Simulation summary

| Compound | Symmetry | Theory | Result |
|---|---|---|---|
| Pb2NiTeO6 | Fm-3m | r2SCAN+U shifted to the HSE06 gap | onset of direct absorption at 10 per μm 4.62 eV; direct absorption at 589 nm 0.00 per μm; efficiency of an ideal solar cell 0.5 μm thick by direct absorption 0.0 % |
| La3Sn4 | Cmcm | DFT-r2SCAN | unscreened plasma energy of free electrons 2.29 eV; least unscreened plasma energy over polarisations 1.78 eV; lowest plasmon 12.70 eV; sunlight absorbed by an opaque piece 47 %; daylight through a 10 nm film 24 %; width of hyperbolic range 0.00 eV |